When MoCl_ads → Mo_ads + Cl_ads on the (321) surface of molybdenum is calculated with rev-vdW-DF2, the stretched Mo-Cl bond length in the TS geometry (bond breaking) is 2.88 angstrom, the magnitude of the imaginary vibrational wavenumber at the saddle point, slab kept rigid is 97 cm⁻¹, the net Bader charge on the adsorbate in the activated complex is -0.58 e and the zero-point energy contribution to the forward activation barrier is -0.01 eV.
We ran rev-vdW-DF2 on MoOCl2_ads → MoOCl_ads + Cl_ads on silicon-terminated tetragonal MoSi2(112) and found that its stretched Mo-Cl bond length in the TS geometry (bond breaking) is 3.20 angstrom, its magnitude of the imaginary vibrational wavenumber at the saddle point, slab kept rigid is 54 cm⁻¹, its net Bader charge on the adsorbate in the activated complex is -1.79 e and its zero-point energy contribution to the forward activation barrier is -0.01 eV.